According to DFT (r2SCAN), Ni3Si4 in C2/m (remark: metallic, and in good metals electrons carry most of the heat) has a K/μ of 2.11, a longitudinal acoustic velocity of 7.18 km s⁻¹, a speed of sound (transverse waves) of 3.87 km s⁻¹, an average sound velocity of 4.32 km s⁻¹, a Debye temperature θ_D of 555 K and a minimal lattice thermal conductivity (k_min) of 1.5 W/(m·K).
According to DFT (r2SCAN), H2 Na1 Pd3 in Cmmm, #65 (remark: metallic, and in good metals electrons carry most of the heat) has a K/μ of 3.24, a longitudinal acoustic velocity of 4.38 km s⁻¹, a speed of sound (transverse waves) of 2.04 km s⁻¹, an average sound velocity of 2.30 km s⁻¹, a Debye temperature θ_D of 305 K and a minimal lattice thermal conductivity (k_min) of 0.93 W/(m·K).
According to DFT (r2SCAN), Si3 Y4 Zn1 in Pmm2, #25 (remark: metallic, and in good metals electrons carry most of the heat) has a K/μ of 1.40, a longitudinal acoustic velocity of 5.92 km s⁻¹, a speed of sound (transverse waves) of 3.58 km s⁻¹, an average sound velocity of 3.96 km s⁻¹, a Debye temperature θ_D of 418 K and a minimal lattice thermal conductivity (k_min) of 0.92 W/(m·K).
According to DFT (r2SCAN), Ca5 Ni2 Sb1 in I4/mcm, #140 (remark: metallic, and in good metals electrons carry most of the heat) has a K/μ of 1.92, a longitudinal acoustic velocity of 4.37 km s⁻¹, a speed of sound (transverse waves) of 2.42 km s⁻¹, an average sound velocity of 2.70 km s⁻¹, a Debye temperature θ_D of 267 K and a minimal lattice thermal conductivity (k_min) of 0.57 W/(m·K).
At the DFT (r2SCAN) level, Pd1 Pt1 Sn1 in P2₁/m, #11 (remark: metallic, and in good metals electrons carry most of the heat) shows a K/μ of 3.24, a longitudinal acoustic velocity of 3.88 km s⁻¹, a speed of sound (transverse waves) of 1.81 km s⁻¹, an average sound velocity of 2.04 km s⁻¹, a Debye temperature θ_D of 234 K and a minimal lattice thermal conductivity (k_min) of 0.62 W/(m·K).
At the DFT (r2SCAN) level, Au3 Ca2 Ga4 Zn1 in P4̄m2, #115 (remark: metallic, and in good metals electrons carry most of the heat) shows a K/μ of 3.71, a longitudinal acoustic velocity of 3.60 km s⁻¹, a speed of sound (transverse waves) of 1.60 km s⁻¹, an average sound velocity of 1.81 km s⁻¹, a Debye temperature θ_D of 199 K and a minimal lattice thermal conductivity (k_min) of 0.52 W/(m·K).
According to DFT (r2SCAN), Sc2Zn3In3 in Pmmm (remark: metallic, and in good metals electrons carry most of the heat) has a K/μ of 1.61, a longitudinal acoustic velocity of 4.56 km s⁻¹, a speed of sound (transverse waves) of 2.66 km s⁻¹, an average sound velocity of 2.95 km s⁻¹, a Debye temperature θ_D of 327 K and a minimal lattice thermal conductivity (k_min) of 0.76 W/(m·K).
At the DFT (r2SCAN) level, Ag1 Pd5 Sc6 in Immm, #71 (remark: metallic, and in good metals electrons carry most of the heat) shows a K/μ of 3.11, a longitudinal acoustic velocity of 4.88 km s⁻¹, a speed of sound (transverse waves) of 2.32 km s⁻¹, an average sound velocity of 2.61 km s⁻¹, a Debye temperature θ_D of 295 K and a minimal lattice thermal conductivity (k_min) of 0.77 W/(m·K).
According to DFT (r2SCAN), Au4 Hf1 Pd4 in I4/mmm, #139 (remark: metallic, and in good metals electrons carry most of the heat) has a K/μ of 3.21, a longitudinal acoustic velocity of 3.92 km s⁻¹, a speed of sound (transverse waves) of 1.84 km s⁻¹, an average sound velocity of 2.07 km s⁻¹, a Debye temperature θ_D of 242 K and a minimal lattice thermal conductivity (k_min) of 0.65 W/(m·K).
At the DFT (r2SCAN) level, SrTaF7 in P21/m shows a K/μ of 1.89, a longitudinal acoustic velocity of 4.22 km s⁻¹, a speed of sound (transverse waves) of 2.35 km s⁻¹, an average sound velocity of 2.62 km s⁻¹, a Debye temperature θ_D of 331 K and a minimal lattice thermal conductivity (k_min) of 0.89 W/(m·K).
According to DFT (r2SCAN), Mo1 Ru1 Si1 in Pnma, #62 (remark: metallic, and in good metals electrons carry most of the heat) has a K/μ of 3.16, a longitudinal acoustic velocity of 6.52 km s⁻¹, a speed of sound (transverse waves) of 3.08 km s⁻¹, an average sound velocity of 3.46 km s⁻¹, a Debye temperature θ_D of 428 K and a minimal lattice thermal conductivity (k_min) of 1.2 W/(m·K).
According to r2SCAN+rVV10, Br1 Lu1 S1 in Pmmn, #59 has a K/μ of 1.35, a longitudinal acoustic velocity of 3.08 km s⁻¹, a speed of sound (transverse waves) of 1.88 km s⁻¹, an average sound velocity of 2.07 km s⁻¹, a Debye temperature θ_D of 205 K and a minimal lattice thermal conductivity (k_min) of 0.42 W/(m·K).